With r2SCAN+rVV10, we obtain for a parallel bilayer of BN midway between Ab Bc and Ab Ca stacking (P = 2 GPa along the layer normal, ABC notation starting at the bottom, uppercase for anion sites) (remark: not checked against measurements) an energy (enthalpy) relative to Ab Bc stacking of 7.00 meV per unit cell and an interlayer spacing between the facing atomic planes of 3.181 Å.